Computed values

compound  case  method  remark  Bader atomic charge q(Ni) in the electronic ground state [e]  Bader charge of Ni with the core hole (hole charge included) [e]
bare NiSi(010), in the setting Pnma, whose b is the shortest axis  surface Ni atom (bonded to 5 Si, and to Se of the adsorbate; level with the adsorbate-free surface's top heavy atom) beside reacted H2Se (split into Se (on Ni and Si) and 2 × H (on Si)), coverage 0.89 per nm²  r2SCAN on r2SCAN+rVV10 geometries  the thin slab distorts; the surface is metastable, as it has a lower form; other products may be lower  -0.17  0.12